Calculated properties

[r²SCAN] near-interfacial C-site Si in the SiO2/4H-SiC(11-20) system, 2.0 Å into the 4H-SiC from interface 2, at a site bonded to 4 Si (remark: one site in one model; one charge is only metastable; the same calculation in HSE06 missed its lab check): trap energy E_T − E_V for the 0/-1 transition, with E_V of 4H-SiC = 2.77 eV